| formula | symmetry | case | functional | density of states N(E) averaged over approximately EF ± 0.4 eV [states/eV per atom] |
|---|---|---|---|---|
| B2 RuAl | Pm-3m | hafnium substituting for aluminum, substitution level 1/16 | LDA | 0.754 |
| Sr2Al7Si | P-4m2 | neutral Sr interstitial, 40-atom cell | LDA | 0.359 |